LiSrMgSn2 in I-4m2, 119Sn Mössbauer spectrum
functional: r²SCAN
Sn isomer shift relative to CaSnO3 or SnO2: 1.92 mm/s
ΔE_Q(Sn): -0.76 mm/s
electric field gradient V_zz at Sn: 9.16 ×10²¹ V/m²
asymmetry parameter η of the Sn EFG tensor: 0.16

monoclinic V2O3(OH) in Pm, no. 6
functional: r2SCAN+U
total magnetic moment per atom: 0.4 μB/atom

Y3Mg3RhAu2 in P-62m
functional: r²SCAN
unscreened free-carrier plasma energy ħω_p: 3.43 eV
smallest eigenvalue of the unscreened plasma frequency tensor: 2.67 eV
energy of the lowest plasmon mode: 5.04 eV
localized surface plasmon resonance quality factor −ε_1/ε_2 at 633 nm: 0.35
solar energy absorption of an opaque layer: 37 %
luminous transmittance of a 10 nm thick film: 33 %

orthorhombic Ba(AsF3)(AsF6)2 in P212121, no. 19
functional: r²SCAN
ΔE_hull: 0.0 meV/atom
E_coh per atom: 3.90 eV atom⁻¹
density: 3.55 g/cc

hexagonal Ba3Sc2TeO9 in P63mc, no. 186
functional: r²SCAN
shear modulus G: 51.0 GPa
Young's modulus: 133 GPa
Poisson's ratio: 0.31
density: 5.86 g/cc
bulk modulus −V(∂P/∂V): 114 GPa
universal anisotropic index: 1.1

tetragonal Rh4Sb in I4/m, no. 87, 121Sb nuclear gamma resonance (NGR) spectrum
functional: r²SCAN
Sb Mössbauer isomer shift with respect to InSb: 3.32 mm/s
eQV_zz(Sb): -2.21 mm/s
electric field gradient V_zz at Sb: 5.03 ×10²¹ V/m²
asymmetry parameter η of the Sb EFG tensor: 0.00

orthorhombic Nb2CoSi2 in Immm, no. 71
functional: r²SCAN
unscreened plasma frequency: 3.51 eV
r.m.s. Fermi speed: 3.44 ×10⁵ m/s
resistivity–mean free path product (ρλ): 14.5 ×10⁻¹⁶ Ω m²
minimum unscreened plasma frequency: 2.96 eV
maximum plasma frequency: 3.92 eV
resistivity scaling figure of merit ρλ for the best axis: 12.0 ×10⁻¹⁶ Ω m²

trigonal praseodymium oxyselenide in P-3m1, no. 164
functional: r²SCAN
shear modulus G: 55.2 GPa
Young's modulus: 141 GPa
Poisson's ratio: 0.28
density: 6.47 g/cc
bulk modulus −V(∂P/∂V): 105 GPa
universal anisotropic index: 0.11
measured: density 6.65 g/cm³ (hexagonal)

triclinic ordered YGa1.5Al1.5B4O12 in P1, no. 1
functional: r²SCAN
mean net atomic charge of Y from Bader analysis: 2.32 e
mean net atomic charge of Ga from Bader analysis: 2.09 e
mean net atomic charge of Al from Bader analysis: 2.61 e
mean net atomic charge of B from Bader analysis: 2.43 e
mean net atomic charge of O from Bader analysis: -1.59 e

Sr3Ca5Mn5Ti3O24 in P1
functional: r2SCAN+U
conduction-band effective mass: 0.56 m₀

monoclinic Sr3Au4Zn2 in C2/m, no. 12
functional: r²SCAN
interband imaginary permittivity ε″ at 3 eV: 6.0
interband imaginary permittivity ε″ at 5 eV: 5.3

monoclinic BaLu6Ge7O24 in P21/m, no. 11
functional: r2SCAN shifted to the HSE06 gap
photon energy hν at the 1 per micron onset of direct absorption: 5.64 eV
calculated onset–gap separation (E_onset − E_gap): 0.10 eV
photon energy hν at the 10 per micron onset of direct absorption: 6.75 eV
direct optical absorption coefficient α at λ = 589 nm: 0.00 per μm
limiting efficiency of a 0.5-micrometre-thick solar cell based on the direct absorption spectrum: 0.0 %

monoclinic Cs2RbP2 in C2/c, no. 15
functional: r2SCAN+rVV10
mean net atomic charge of Cs from Bader analysis: 0.67 e
mean net atomic charge of Rb from Bader analysis: 0.73 e
mean net atomic charge of P from Bader analysis: -1.04 e

Hf3Zr3CrBi2 in P-62m
functional: r²SCAN
density of states at the Fermi level with spin-orbit coupling: 0.58 per eV per atom

Ni2Pt9Zn in P4/mmm
functional: r²SCAN
Ni spin moment magnitude (with SOC): 1.00 μB

tetragonal GaGeMoO6 in P42nm, no. 102
functional: r2SCAN+U
energy separation to the next valence band of the same spin: 0.32 eV